Calculated properties

electron-attachment-induced cleavage of vapor-phase SiCl2(PH3) into neutral SiCl(PH3) and the atomic chlorine anion
functional: B2GP-PLYP-D3(BJ)//ωB97X-D3(BJ)
remark: not checked against measurements
thermochemical threshold energy at 0 K: 0.60 eV

electron-impact ion-pair formation from gas-phase TeF6 giving TeF5⁺ and F⁻
functional: PBE0-D3(BJ)//ωB97X-D3(BJ)
remark: not checked against measurements
thermochemical threshold energy at 0 K: 11.58 eV

gas-phase dissociative ionization e⁻ + GeH2(NCMe) → GeH2⁺ (as loosely held pieces) + MeCN + 2 e⁻, NCMe: acetonitrile
functional: CCSD(T)//ωB97X-D3(BJ)
remark: not checked against measurements
thermochemical threshold energy at 0 K: 9.52 eV

process e⁻ + In(OH)2 → In(OH) + OH⁻ (dissociative attachment, gas phase)
functional: ωB97M-V//ωB97X-D3(BJ)
remark: not checked against measurements
thermochemical threshold energy at 0 K: 0.01 eV